triclinic Bi2Ge2Te5 [P1] by HSE06 => theoretical bandgap energy 0.4 eV
monoclinic C4O2Se4 [P2_1/c], +0.75% biaxial strain in the (010) plane by r2SCAN+D3(BJ) => theoretical bandgap energy 2.6 eV
cubic BiF6Tl [Fm-3m], -2.4% uniaxial strain along [001] by HSE06 => theoretical bandgap energy 3.4 eV
tetragonal NbRu3VW [P4mm] by OFR2 => theoretical bandgap energy 0.0 eV
trigonal Ba3CaO9Si2 [P-3m1] by BEEF-vdW => theoretical bandgap energy 0.0 eV
B20 CoSi, +1.5% biaxial strain in the (110) plane by LDA => theoretical bandgap energy 0.0 eV
B19 IrW, +1.2% uniaxial strain along [001] by HSE06 => theoretical bandgap energy 0.0 eV
tetragonal NbW8 [I4/mmm], +3% biaxial strain in the (001) plane, other dimensions held by r2SCAN => theoretical bandgap energy 0.0 eV
tetragonal AlBiGa2N4 [I-4] by r2SCAN => theoretical bandgap energy 0.7 eV
orthorhombic Co4FeNiPt6 [Pmm2] by HSEsol => theoretical bandgap energy 0.0 eV
KTiF2Cl2 [P4/mmm] by r2SCAN => theoretical bandgap energy 0.0 eV
LiCoC4O4 [P-43m], at 8 GPa by DD-RSH-CAM => theoretical bandgap energy 7.5 eV